First-principles data

NaGe6As6 (space group #12) (crystal structure from r²SCAN, cell edges b, c, a in order of increasing length) was studied in HSE, where its mean Fermi velocity v_F equals 5.05 ×10⁵ m/s.
Cu2Cd Laves phase (space group P63/mmc) (r2SCAN structure) was studied in GGA-PBEsol, where its mean Fermi velocity v_F equals 9.04 ×10⁵ m/s.
LuPb3 (space group Pm-3m) (r2SCAN structure) was studied in LAK, where its mean Fermi velocity v_F equals 10.3 ×10⁵ m/s.
Within GGA-PBEsol, YMgPd (space group #189) (r2SCAN-optimized geometry) is found to have a mean Fermi velocity v_F of 3.54 ×10⁵ m/s.
Within r²SCAN, LaAg2Si2 (space group #139) (r2SCAN-optimized geometry) is found to have a mean Fermi velocity v_F of 7.81 ×10⁵ m/s.
Within r2SCAN with spin–orbit coupling, Nb2C (space group Pnma) (r2SCAN structure, axes b < c < a) is found to have a mean Fermi velocity v_F of 3.92 ×10⁵ m/s.
Within r²SCAN, YCuP2 (space group P4/nmm) (r2SCAN structure) is found to have a mean Fermi velocity v_F of 10.7 ×10⁵ m/s.
Within LAK, YCoGa5 (space group P4/mmm) (r2SCAN structure) is found to have a mean Fermi velocity v_F of 7.83 ×10⁵ m/s.
hexagonal BaTiSe3 (r2SCAN-optimized geometry) was studied in LAK (remark: without dispersion, so weakly bound layers or chains may lie too far apart; its Fermi surface is small, so slight doping could change this greatly), where its mean Fermi velocity v_F equals 2.80 ×10⁵ m/s.
Within r²SCAN, Mn5Si3-type Zr5Si3 (space group P63/mcm) (r2SCAN structure) is found to have a mean Fermi velocity v_F of 4.17 ×10⁵ m/s.
Within LAK, Cu3Au-type Pd3Sn (r2SCAN-optimized geometry) is found to have a mean Fermi velocity v_F of 5.43 ×10⁵ m/s.
Within r2SCAN with spin–orbit coupling, BaMgSi (space group P4/nmm) (r2SCAN structure) (remark: its Fermi surface is small, so slight doping could change this greatly) is found to have a mean Fermi velocity v_F of 4.44 ×10⁵ m/s.
HfCu2P2 (space group #164) (r2SCAN-optimized geometry) was studied in r²SCAN, where its mean Fermi velocity v_F equals 6.39 ×10⁵ m/s.
Within r²SCAN, RuAl6 (space group #63) (r²SCAN meta-GGA geometry, axes labelled c, a, b from longest to shortest) is found to have a mean Fermi velocity v_F of 5.69 ×10⁵ m/s.
Within r2SCAN with spin–orbit coupling, Y4PtGa12 (space group #229) (r2SCAN-optimized geometry) is found to have a mean Fermi velocity v_F of 6.76 ×10⁵ m/s.
Within HSE, Pt3Ga (space group #127) (r2SCAN-optimized geometry) is found to have a mean Fermi velocity v_F of 4.78 ×10⁵ m/s.
Within GGA-PBEsol, Cu2As (space group P4/nmm) (r2SCAN structure) is found to have a mean Fermi velocity v_F of 8.26 ×10⁵ m/s.
ThCr2Si2-type LaIr2Si2 (r2SCAN-optimized geometry) was studied in GGA-PBEsol, where its mean Fermi velocity v_F equals 5.93 ×10⁵ m/s.
Bi5Cu4S10 (space group #12) (crystal structure from r²SCAN, cell edges b, c, a in order of increasing length) was studied in r2SCAN with spin–orbit coupling, where its mean Fermi velocity v_F equals 2.31 ×10⁵ m/s.
YMgIn (space group P-62m) (r2SCAN structure) was studied in r2SCAN with spin–orbit coupling, where its mean Fermi velocity v_F equals 4.71 ×10⁵ m/s.
Within LAK, potarite (PdHg) (space group P4/mmm) (r2SCAN structure) is found to have a mean Fermi velocity v_F of 11.5 ×10⁵ m/s.
Within LAK, Lu3Ru2Ge3 (space group #63) (r²SCAN geometry, a < b < c setting) is found to have a mean Fermi velocity v_F of 3.71 ×10⁵ m/s.
SrNi4Sn2 (space group I4/mcm) (r2SCAN structure) was studied in r²SCAN, where its mean Fermi velocity v_F equals 3.53 ×10⁵ m/s.
Within r²SCAN, Ni2Ga3 (space group #164) (r2SCAN-optimized geometry) is found to have a mean Fermi velocity v_F of 8.31 ×10⁵ m/s.